{"compound": "GePdV", "space_group": "No. 119", "method": "DFT-r2SCAN", "modulus of rigidity [GPa]": 32, "Young's modulus E [GPa]": 90}
{"compound": "Al4BeFe2Rh3", "space_group": "No. 123", "method": "DFT-r2SCAN", "E_f [eV per atom]": -0.73}
{"compound": "Y4SbO4I", "space_group": "C2/m", "method": "DFT-r2SCAN", "mass per unit volume [g cm⁻³]": 5.69, "decomposition energy ΔEd (compound minus competing phases) [meV per atom]": 37, "cohesive energy [eV per atom]": 6.25, "N(EF) [per eV per atom]": 0.16}
{"compound": "NaCl-type tin monoselenide", "method": "vdW-DF3-opt2", "magnetization M [μB per atom]": 0.00}
{"compound": "(110) HgPt surface", "space_group": "No. 85", "method": "DFT-r2SCAN", "γ_surf [J m-2]": 0.80}
{"compound": "fluorite-type magnesium fluoride", "space_group": "No. 225", "method": "DFT-HSE06", "calculated electronic band gap [eV]": 8.70, "expt.": "MgF2 (P42/mnm): optical gap 11.8 eV (single crystal, approximate one-photon absorption edge)"}
{"compound": "CrMn2Pd", "space_group": "No. 225", "method": "DFT-r2SCAN", "magnetization M [μB per atom]": 1.21}
{"compound": "LiMgAl7P8", "space_group": "F-43m", "method": "r2SCANh", "magnetization M [μB per atom]": 0.00}